Within HSE06 (relaxed in HSE06), a substitutional nitrogen impurity (N_O) in amorphous InGaZnO4 (O site originally coordinated by two Ga at 1.84 and 1.88 Å and one Zn at 2.03 Å) (remark: a learned potential made the glass; not checked against measurements, and a related check on crystals missed; the RPA puts such levels lower in energy; one site in one model) is found to have a charge-state transition level (+1/-1) under the CBM of 0.93 eV.